According to r2SCAN+U, K2NaNpF6 (P21/c) has a magnetization of 0.27 T.
According to r2SCAN, CrRhPt14 (P4/mmm, tetragonal) has a magnetization of 0.022 T and a P(E_F) of -23 %.